1. the gas-phase ligand exchange MoF6 + TiCl4 → MoClF5 + TiCl3F: PW6B95-D3(BJ)//ωB97X-D3(BJ) (remark: not checked against measurements) heat of reaction ΔH at 298 K 2.6 kJ mol⁻¹
2. InGaZnO<sub>4</sub> with an amorphous structure, O atom (bonded to 2 In, 1 Ga and 1 Zn at 1.87 to 2.24 Å), sample 2, generated by quenching, no defect introduced: DFT-r2SCAN (remark: such values missed their lab check; a learned potential made the glass) nuclear quadrupole coupling constant C_Q of ¹⁷O 2.21 MHz, quadrupole asymmetry parameter η 0.40
3. bare Cu(111), reaction [CHO2]* + HfCl4 → Cl* + [CHO2]HfCl3* at a full inhibitor layer of HCOOH (bound by HCOOH → CHO2* + ½ H2; 6.7 per nm²), 1.48 nm² cell, gas at 10 Pa: transition-state theory on rev-vdW-DF2//r²SCAN+rVV10 (remark: not checked against measurements; with estimated vibrations) Arrhenius parameter E<sub>a</sub> for the rate constant from the adsorbed state at 250 °C 0.07 eV, log10 of the first-order rate constant for reaction of the adsorbed species, in s⁻¹, at 250 °C 12.4, log10 of the reverse rate constant in s⁻¹ at 250 °C 8.2, lg(r<sub>f</sub> / s⁻¹) per site, reverse reaction excluded, T = 250 °C 4.1
4. gas-phase reaction Ga(OMe)3 → Ga(OMe)2 + OMe: CCSD(T)//PBE0-D3(BJ) (remark: not checked against measurements) bond strength as the dissociation enthalpy at T = 298 K 376.6 kJ mol⁻¹
5. amorphous SiO<sub>2</sub> with 4.1 OH/nm², C6H6 adsorbed, 1.45 nm² periodic slab model: r²SCAN+rVV10 (remark: one patch of a glass that a learned potential made; the slab has a lower form) shortest distance from the molecule's C to the surface's H 2.33 Å, net molecular charge in the adsorbed state (Bader partitioning) 0.04 e
6. amorphous multicomponent oxide with In, Ga and Zn cations in a mole ratio of 1:2:1, Ga atom (bonded to 5 O; 3.86 Å from the defect) at an O vacancy holding two H (charge +2; as one H on metal and a hydroxyl; the missing O was bonded to 2 In, 1 Ga and 1 Zn; nearest metals Zn at 2.0 Å, Ga at 2.1 Å, In at 2.5 Å, In at 2.9 Å and Ga at 3.2 Å): LAK on r²SCAN geometries (remark: such values missed their lab check; a learned potential made the glass) ⁷¹Ga quadrupole coupling constant (C_Q) -12.3 MHz
7. gaseous NFCl2, name: dichlorofluoroamine: CCSD(T)//ωB97X-D3(BJ) (remark: not checked against measurements; not a one-electron transition, so may not be a spectrum's first strong band) vertical detachment energy (VDE) of the anion as a loosely bound fragment complex 3.62 eV
8. the reaction N2* → 2 N* on Mo(110) precovered with 5.3 CN per nm², 1.12 nm² cell: optB88-vdW//rev-vdW-DF2 (remark: the same calculation in rev-vdW-DF2 missed its lab check on clean surfaces' barriers; the layer rearranges into a higher form than its reference, and a lower one may exist; any barrier to entering the layer is left out) transition-state energy referenced to the vapor-phase reactant 0.14 eV
9. β-Si<sub>3</sub>N<sub>4</sub>, point defect Bi<sub>Si</sub>, charge +1, atom: N with 2 Si at 1.72 Å and 1 Bi at 2.02 Å, 2.0 Å from the defect: r²SCAN ΔSCF (remark: such values missed their lab check) initial-state N 1s binding-energy shift with respect to the corresponding site in the pristine crystal 1.21 eV
10. gas-phase reaction AlH2(EtCp) → AlH2 + EtCp: a collision-limit estimate on ωB97M-V//PBE0-D3(BJ) with Lindemann falloff (remark: not checked against measurements) log k upper limit (base 10, k in s⁻¹) at 300 °C and 100 Pa N<sub>2</sub> -12.6
11. a free-standing (10-10) film of 6 cation layers cut from wurtzite (P63mc) GaN, 2×1 cell, with 1 NH3 taken up on each face per 33 Å² cell: one-shot HSE06 on r²SCAN+rVV10 orbitals and geometries (remark: not checked against measurements) surface formation energy (mean of both faces, relative to the crystal and free NH3 at 0 K) 0.84 J m⁻², excess energy over bulk wurtzite (space group P63mc) and isolated NH<sub>3</sub> at 0 K 144.3 meV per cation, adsorption energy per NH<sub>3</sub> relative to the bare film (negative if favorable) -1.963 eV
12. amorphous Ga-Zn oxide (Ga:Zn = 1:2), O atom (bonded to 1 Ga and 3 Zn; 3.16 Å from the defect) at interstitial H (charge -1; as H on metal; nearest metals Zn at 1.6 Å, Zn at 1.8 Å, Zn at 2.8 Å, Zn at 3.2 Å and Ga at 3.3 Å): DFT-r2SCAN (remark: such values missed their lab check; a learned potential made the glass; usually not the lowest form at this charge; includes a lasting rearrangement of the glass) nuclear quadrupole coupling constant C_Q of ¹⁷O 1.67 MHz, quadrupole asymmetry parameter η 0.16
13. gas-phase reaction ScCl3(NHMe2) → ScCl3 + HNMe2: a collision-limit estimate on r²SCAN-D4//PBE0-D3(BJ) (remark: not checked against measurements) upper limit of log10 k∞ (k∞ in s⁻¹) at 200 °C -0.6, upper limit of log10 k∞ (k∞ in s⁻¹) at 300 °C 2.7, upper limit of log10 k∞ (k∞ in s⁻¹) at 400 °C 5.0
14. gas-phase dissociation Si(NHtBu) → Si + NHtBu: r²SCAN-D4//ωB97X-D3(BJ) (remark: not checked against measurements) BDE(0 K) 4.08 eV
15. Ru(0001)-(2×2) with 0.25 ML of O in hcp sites, Cl atom (bonded to Ti, and to 3 Ru of the surface) of intact adsorbed TiCl4, coverage = 0.99/nm2: r²SCAN ΔSCF on r²SCAN+rVV10 geometries (remark: its lab check passed, but had no case like this; partly dissociated, with a bond stretched by over 18%; at best metastable, as a reacted form is lower; a bond of the surface opens) Cl 2p3/2 core-electron binding energy (CEBE) from E<sub>F</sub> on a scale anchored to one measured line 198.86 eV
16. isolated Rh adatom on Rh(111) with 0.25 ML of Pb substituted into the surface layer: r²SCAN+rVV10 (remark: not checked against measurements; the slab's magnetism may be an artefact; the added element's arrangement is assumed) ΔE<sub>hop</sub>, easy direction 0.578 eV, activation barrier for atomic exchange between the adatom and the surface layer 1.006 eV
17. aqueous conversion of C6H6O7²⁻ (singlet, closed by a hydrogen bond from an acidic OH to another of its oxygens, protonated at alcohol O and carboxyl O) to C6H6O7²⁻ (singlet, protonated at alcohol O and carboxyl O), ligand, in any protonation state: citrate: PBE0-D3(BJ)/SMD//B3LYP-D4 with no outer waters (remark: not checked against measurements) standard ΔG at 25 °C 31.6 kJ mol⁻¹
18. In<sub>2</sub>O<sub>3</sub> with an amorphous structure, In atom (bonded to 5 O at 2.07 to 2.18 Å), sample 4, generated by quenching, no defect introduced: r²SCAN with semicore states (remark: such values missed their lab check, which had only other elements; a learned potential made the glass) ¹¹⁵In quadrupolar coupling constant C_Q 226 MHz
19. anatase cell of 16 TiO<sub>2</sub> units in which gadolinium replaces 2 of the titanium atoms and 1 oxygen atom is missing, stress-free P1 structure, lowest-energy arrangement identified, parent anatase axes, a ≤ b: DFT-PBEsol (remark: not checked against measurements; the anatase cell is probably only metastable; includes local shifts around the defects) average a-axis polar displacement of titanium atoms 0.010 Å, average polar shift of Ti in the b direction 0.010 Å, polar displacement parallel to c averaged over titanium sites 0.037 Å
20. gas-phase reaction SiHCl3 + H2O → SiCl3(OH) + H2: ωB97M(2)//PBE0-D3(BJ) heat of reaction at 298 K (ΔH, negative if exothermic) -93.9 kJ mol⁻¹
21. gas-phase dissociative electron attachment e⁻ + EtCHO → C2H5⁻ + HCO, parent molecule: propanal: CCSD(T)//ωB97X-D3(BJ) (remark: not checked against measurements) thermochemical reaction threshold ΔE(0 K) 3.75 eV
22. OH-covered monoclinic HfO<sub>2</sub>(-111) (2.3 terminal OH nm⁻², 2.3 bridging OH nm⁻²), band of the rock of CH3 bonded to Si (mixed with the antisymmetric Si-C stretch of CH3 bonded to Si; the 3rd highest in wavenumber of 3 such; 3 modes per cell) at the reacting site after the step O-H* + SiMe3(NMe2) → O-SiMe3* + HNMe2, slab model with a cell area of 1.3 nm²: DFT-PBEsol (remark: such values missed their lab check in r2SCAN+rVV10; the product may have lower forms) intensity-weighted band center in the harmonic approximation 658 cm-1
23. diamond (C), point defect Hf<sub>C</sub>, charge q = 0, n<sub>def</sub> = 1×10²⁰ cm⁻³: r²SCAN + T-matrix and Boltzmann transport (remark: this method missed its lab check) average inverse relaxation time for phonon-defect scattering at 4 THz (force-constant change ΔK only) 0.48 ns⁻¹, average inverse relaxation time for phonon-defect scattering at 6 THz (force-constant change ΔK only) 2.6 ns⁻¹, average inverse relaxation time for phonon-defect scattering at 8 THz (force-constant change ΔK only) 9.9 ns⁻¹, average inverse relaxation time for phonon-defect scattering at 12 THz (force-constant change ΔK only) 120 ns⁻¹, average inverse relaxation time for phonon-defect scattering at 16 THz (force-constant change ΔK only) 200 ns⁻¹, average inverse relaxation time for phonon-defect scattering at 24 THz (force-constant change ΔK only) 140 ns⁻¹
24. (Mg, Ge)-codoped w-GaN with Mg on 8.33% and Ge on 8.33% of cation sites, unstressed, disorder represented by a single Ga<sub>40</sub>Mg<sub>4</sub>Ge<sub>4</sub>N<sub>48</sub> quasirandom cell: r²SCAN+rVV10 cell volume normalized per cation site 22.79 Å³, ratio of lattice constants c/a 1.627, average internal parameter u 0.3773